Computed values

Task: estimate the transition-state theory on optB88-vdW//r2SCAN+rVV10 (no better than guessing on published processes) result for the initial uptake of RuO4 after the inhibitor acetylacetone (enol) (100 Pa; a layer with a one-molecule gap in each cell wherever it stays) on bare TiN(100) versus amorphous SiO2 with 4.1 OH per nm² (precursor at 10 Pa) (remark: r2SCAN+rVV10 missed its lab check on sticking probabilities; first steps on ideal surfaces, not a film's selectivity; one patch of a glass that a learned potential made; the limits are for a further step that takes 1 s or no time; the slab has a lower form; this approach missed its lab check on selectivity; uptake on TiN(100) is rough).
Answer: lower limit of log10 of the uptake rate on TiN(100) over that on SiO2 (150 °C) 10.1, lower limit of log10 of the uptake rate on TiN(100) over that on SiO2 (250 °C) 9.0, lower limit of log10 of the uptake rate on TiN(100) over that on SiO2 (350 °C) 8.2, upper limit of log10 of the uptake rate on TiN(100) over that on SiO2 (150 °C) 22.2, upper limit of log10 of the uptake rate on TiN(100) over that on SiO2 (250 °C) 21.1 and upper limit of log10 of the uptake rate on TiN(100) over that on SiO2 (350 °C) 20.3